Calculated properties

bare TiN(100) surface, bis(cyclopentadienyl)ruthenium adsorbed on a full inhibitor layer of butylphosphonic acid (bound by BuPO3H2 → PC4H10O3* + ½ H2; 5.6 per nm²), less one molecule per cell,, supercell area of 1.78 nm²; transition-state theory on rev-vdW-DF2//r2SCAN+rVV10 (remark: not checked against measurements; with estimated vibrations); Arrhenius activation energy of molecular desorption (250 °C) 0.43 eV; log10 of the rate constant of molecular desorption in s⁻¹ (150 °C) 11.1; log10 of the rate constant of molecular desorption in s⁻¹ (250 °C) 12.1; log10 of the rate constant of molecular desorption in s⁻¹ (350 °C) 12.8
bare W(110) surface, (cyclopentadienyl)tris(dimethylamido)hafnium adsorbed on a full inhibitor layer of butyl(dimethylamino)dimethylsilane (bound by SiMe2(nBu)(NMe2) → SiC8H20N* + ½ H2; 2.0 per nm²), less one molecule per cell,, supercell area of 1.48 nm²; transition-state theory on r2SCAN+rVV10 (remark: not checked against measurements; it binds more strongly between the inhibitors; rates may be too high at low temperature; with estimated vibrations); Arrhenius activation energy of molecular desorption (250 °C) 0.86 eV; log10 of the prefactor of molecular desorption in s⁻¹ (250 °C) 19.1; log10 of the rate constant of molecular desorption in s⁻¹ (150 °C) 8.8; log10 of the rate constant of molecular desorption in s⁻¹ (250 °C) 10.8; log10 of the rate constant of molecular desorption in s⁻¹ (350 °C) 12.1
bare Mo(110), MoO2Cl2 adsorbed on a full inhibitor layer of (diethylamino)trimethylsilane (bound by SiMe3(NEt2) → C4H10N* + SiC3H9*; 1.3 per nm²), less one molecule per cell,, 1.54 nm² cell; transition-state theory on optB88-vdW//r2SCAN+rVV10 (remark: not checked against measurements; with estimated vibrations); Arrhenius activation energy of molecular desorption (400 °C) 4.20 eV; log10 of the rate constant of molecular desorption in s⁻¹ (250 °C) -22.3; log10 of the rate constant of molecular desorption in s⁻¹ (400 °C) -13.3; log10 of the rate constant of molecular desorption in s⁻¹ (550 °C) -7.6
amorphous Ta2O5 with 4.7 OH per 100 Å² of surface, MoF6 adsorbed, supercell area of 1.27 nm²; transition-state theory on rev-vdW-DF2//r2SCAN+rVV10 (remark: not checked against measurements; includes a surface proton's move; one patch of a glass that a learned potential made; the slab has a lower form); Arrhenius activation energy of molecular desorption (250 °C) 1.24 eV; log10 of the rate constant of molecular desorption in s⁻¹ (150 °C) 3.1; log10 of the rate constant of molecular desorption in s⁻¹ (250 °C) 6.0; log10 of the rate constant of molecular desorption in s⁻¹ (350 °C) 7.9; log10 of the rate constant of molecular desorption in s⁻¹ (450 °C) 9.3
bare TiSi2(001) in the C54 phase, trimethoxy(propyl)silane adsorbed, supercell area of 1.57 nm²; transition-state theory on optB88-vdW//r2SCAN+rVV10 (remark: not checked against measurements; a lower, reacted state exists; includes a rearrangement of the surface; the slab has a lower form); Arrhenius activation energy of molecular desorption (250 °C) 2.15 eV; log10 of the rate constant of molecular desorption in s⁻¹ (150 °C) -4.5; log10 of the rate constant of molecular desorption in s⁻¹ (250 °C) 0.4; log10 of the rate constant of molecular desorption in s⁻¹ (350 °C) 3.7; log10 of the rate constant of molecular desorption in s⁻¹ (450 °C) 6.1
amorphous HfO2 with 6.7 OH per nm², (cyclopentadienyl)tris(dimethylamido)hafnium adsorbed on a full inhibitor layer of HCOOH (bound by HCOOH + OH* → CHO2* + H2O; 6.7 per nm²), less one molecule per cell,, 1.19 nm² cell; transition-state theory on r2SCAN+rVV10 (remark: not checked against measurements; one patch of a glass that a learned potential made; with estimated vibrations); Arrhenius activation energy of molecular desorption (250 °C) 0.94 eV; log10 of the prefactor of molecular desorption in s⁻¹ (250 °C) 19.1; log10 of the rate constant of molecular desorption in s⁻¹ (150 °C) 7.9; log10 of the rate constant of molecular desorption in s⁻¹ (250 °C) 10.0; log10 of the rate constant of molecular desorption in s⁻¹ (350 °C) 11.5
amorphous Al2O3 with 7.2 OH per 100 Å² of surface, WOCl4 adsorbed, supercell area of 1.11 nm²; transition-state theory on optB88-vdW//r2SCAN+rVV10 (remark: not checked against measurements; includes a surface proton's move; one patch of a glass that a learned potential made; the slab has a lower form); Arrhenius activation energy of molecular desorption (250 °C) 1.54 eV; log10 of the rate constant of molecular desorption in s⁻¹ (150 °C) -0.3; log10 of the rate constant of molecular desorption in s⁻¹ (250 °C) 3.2; log10 of the rate constant of molecular desorption in s⁻¹ (350 °C) 5.6; log10 of the rate constant of molecular desorption in s⁻¹ (450 °C) 7.3
bare Ru(0001), HfCl4 adsorbed on a full inhibitor layer of C6H6 (bound by C6H6 → C6H6*; 2.5 per nm²), less one molecule per cell,, 1.57 nm² cell; transition-state theory on r2SCAN+rVV10 (remark: not checked against measurements; the inhibitors move aside, over an unknown barrier; with estimated vibrations); Arrhenius activation energy of molecular desorption (250 °C) 2.69 eV; log10 of the prefactor of molecular desorption in s⁻¹ (250 °C) 17.0; log10 of the rate constant of molecular desorption in s⁻¹ (150 °C) -15.1; log10 of the rate constant of molecular desorption in s⁻¹ (250 °C) -9.0; log10 of the rate constant of molecular desorption in s⁻¹ (350 °C) -4.8
amorphous SiO2 with 4.1 OH per 100 Å² of surface, MoOCl4 adsorbed on a full inhibitor layer of butylphosphonic acid (bound by BuPO3H2 + OH* → PC4H10O3* + H2O; 3.4 per nm²), less one molecule per cell,, supercell area of 1.45 nm²; transition-state theory on rev-vdW-DF2//r2SCAN+rVV10 (remark: not checked against measurements; one patch of a glass that a learned potential made; the slab has a lower form; with estimated vibrations); Arrhenius activation energy of molecular desorption (400 °C) 1.27 eV; log10 of the rate constant of molecular desorption in s⁻¹ (250 °C) 5.9; log10 of the rate constant of molecular desorption in s⁻¹ (400 °C) 8.6; log10 of the rate constant of molecular desorption in s⁻¹ (550 °C) 10.3
Cu2O(100) with 5.6 bridging OH per nm² (a model of copper's native oxide), bis(dimethylamino)dimethylsilane adsorbed, 1.43 nm² cell; transition-state theory on HSE06-D3(BJ)//r2SCAN+rVV10 (remark: not checked against measurements); Arrhenius activation energy of molecular desorption (250 °C) 0.99 eV; log10 of the rate constant of molecular desorption in s⁻¹ (150 °C) 7.4; log10 of the rate constant of molecular desorption in s⁻¹ (250 °C) 9.7; log10 of the rate constant of molecular desorption in s⁻¹ (350 °C) 11.2; log10 of the rate constant of molecular desorption in s⁻¹ (450 °C) 12.3
amorphous Si3N4 with 4.3 NH2 and 4.3 NH per nm², HfCl4 adsorbed on a full inhibitor layer of 1,2-ethanedithiol (bound by ethanedithiol + NH2* → C2H5S2* + NH3; 3.4 per nm²), 1.16 nm² cell; transition-state theory on rev-vdW-DF2//r2SCAN+rVV10 (remark: not checked against measurements; one patch of a glass that a learned potential made; the reference layer relaxed to a lower form; the slab has a lower form; with estimated vibrations); Arrhenius activation energy of molecular desorption (250 °C) 1.00 eV; log10 of the rate constant of molecular desorption in s⁻¹ (150 °C) 5.5; log10 of the rate constant of molecular desorption in s⁻¹ (250 °C) 7.8; log10 of the rate constant of molecular desorption in s⁻¹ (350 °C) 9.4
amorphous MoO3 with 4.1 OH per nm² (a model of molybdenum's native oxide), bis(dimethylamino)dimethylsilane adsorbed, 1.46 nm² cell; transition-state theory on optB88-vdW//r2SCAN+rVV10 (remark: not checked against measurements; an electron probably moves on adsorption; one patch of a glass that a learned potential made; the adsorbed molecule is an ion); Arrhenius activation energy of molecular desorption (250 °C) 1.21 eV; log10 of the rate constant of molecular desorption in s⁻¹ (150 °C) 3.4; log10 of the rate constant of molecular desorption in s⁻¹ (250 °C) 6.2; log10 of the rate constant of molecular desorption in s⁻¹ (350 °C) 8.0; log10 of the rate constant of molecular desorption in s⁻¹ (450 °C) 9.3
amorphous TiO2 with 4.1 OH per 100 Å² of surface, HfCl4 adsorbed on a full inhibitor layer of aniline (bound by aniline + OH* → C6H6N* + H2O; 2.7 per nm²), less one molecule per cell,, supercell area of 1.46 nm²; transition-state theory on r2SCAN+rVV10 (remark: not checked against measurements; one patch of a glass that a learned potential made; with estimated vibrations); Arrhenius activation energy of molecular desorption (250 °C) 2.38 eV; log10 of the prefactor of molecular desorption in s⁻¹ (250 °C) 17.8; log10 of the rate constant of molecular desorption in s⁻¹ (150 °C) -10.6; log10 of the rate constant of molecular desorption in s⁻¹ (250 °C) -5.1; log10 of the rate constant of molecular desorption in s⁻¹ (350 °C) -1.5
hydroxylated monoclinic ZrO2(-111), with 4.5 bridging OH per nm², Hf(NO3)4 adsorbed, 1.33 nm² cell; transition-state theory on HSE06-D3(BJ)//r2SCAN+rVV10 (remark: not checked against measurements; includes a rearrangement of the surface; the adsorbed molecule has a nearly broken bond); Arrhenius activation energy of molecular desorption (250 °C) 3.73 eV; log10 of the rate constant of molecular desorption in s⁻¹ (150 °C) -24.6; log10 of the rate constant of molecular desorption in s⁻¹ (250 °C) -16.1; log10 of the rate constant of molecular desorption in s⁻¹ (350 °C) -10.3; log10 of the rate constant of molecular desorption in s⁻¹ (450 °C) -6.2
bare Cu(110) surface, (dimethylamino)trimethylsilane adsorbed, supercell area of 1.08 nm²; transition-state theory on rev-vdW-DF2//r2SCAN+rVV10 (remark: this method missed its lab check on desorption); Arrhenius activation energy of molecular desorption (250 °C) 0.85 eV; log10 of the rate constant of molecular desorption in s⁻¹ (150 °C) 7.9; log10 of the rate constant of molecular desorption in s⁻¹ (250 °C) 9.9; log10 of the rate constant of molecular desorption in s⁻¹ (350 °C) 11.2; log10 of the rate constant of molecular desorption in s⁻¹ (450 °C) 12.1
wz-CoO(0001) with 5.7 bridging OH nm⁻², as a model of the native oxide on cobalt, tricarbonyl(trimethylenemethane)ruthenium adsorbed, supercell area of 1.40 nm²; transition-state theory on HSE06-D3(BJ)//r2SCAN+rVV10 (remark: not checked against measurements); Arrhenius activation energy of molecular desorption (250 °C) 0.56 eV; log10 of the rate constant of molecular desorption in s⁻¹ (150 °C) 10.3; log10 of the rate constant of molecular desorption in s⁻¹ (250 °C) 11.6; log10 of the rate constant of molecular desorption in s⁻¹ (350 °C) 12.5; log10 of the rate constant of molecular desorption in s⁻¹ (450 °C) 13.1